Calculated properties

Compound; Symmetry; System; Functional; Remark; Result
tetragonal In4Ni5Mn; P4/mmm, no. 123; -; LDA; -; "near-Fermi-level density of states (DOS, window half-width ≈ 0.2 eV) 0.547 states/eV per atom; spin polarisation of the electronic states near the Fermi level -2.61 %; largest local spin magnetic moment μ_spin 3.187 Bohr magnetons"
HfTi3N2; P4mm; +2.25% uniaxial strain along [001]; vdW-DF3-opt2; -; near-Fermi-level density of states (DOS, window half-width ≈ 0.2 eV) 0.500 states/eV per atom
UAgSi; P63/mmc; -; SCAN+rVV10; -; "near-Fermi-level density of states (DOS, window half-width ≈ 0.2 eV) 0.957 states/eV per atom; spin polarisation of the electronic states near the Fermi level 50.98 %; largest local spin magnetic moment μ_spin 2.818 Bohr magnetons"
tetragonal Ga5PtU; P4/mmm, no. 123; -; HSE; not the ground state; "near-Fermi-level density of states (DOS, window half-width ≈ 0.2 eV) 0.284 states/eV per atom; spin polarisation of the electronic states near the Fermi level -7.35 %"
bcc Sb; -; under 2 GPa; HSE; -; "near-Fermi-level density of states (DOS, window half-width ≈ 0.2 eV) 0.512 states/eV per atom; Fermi velocity averaged over the Fermi surface 17.03 10⁵ m/s"
hexagonal SnY2C; P63/mmc, no. 194; -3.6% uniaxial deformation along [11-20], cell otherwise fixed; HSE; -; "near-Fermi-level density of states (DOS, window half-width ≈ 0.2 eV) 0.304 states/eV per atom; total energy per atom referenced to zero strain 15.83 meV per atom; uniaxial stress (tension positive) -6.365 GPa"
hexagonal GaNiIrSc; P63mc, no. 186; -; r²SCAN; -; near-Fermi-level density of states (DOS, window half-width ≈ 0.2 eV) 0.556 states/eV per atom
tetragonal In2Cu2Rh4BC; I4/mmm, no. 139; under +6.75% shear between [110] and [001]; HSE; -; "near-Fermi-level density of states (DOS, window half-width ≈ 0.2 eV) 0.183 states/eV per atom; total energy per atom referenced to zero strain 6.157 meV per atom; shear stress τ 2.304 GPa"